Computed values

formula  symmetry  system  functional  remark  result
BiSb (bismuth antimonide)  P6₃/mmc, No. 194  -  WC  doubtful: it includes the strain energy of another functional's geometry  energy relative to the R3m structure 80.40 meV/atom
MgZn₃O₄ (magnesium zinc oxide)  P3m1, No. 156  (0001) in-plane biaxial strain of -0.5%  r²SCAN  -  volume 12 Å³/atom
BaBiNaO₆Zr  P4/nmm, No. 129  -  GGA-PBE  -  volume 15 Å³/atom
Bi4PO4I  C2/m  -  GGA-PBEsol  -  volume 19 Å³/atom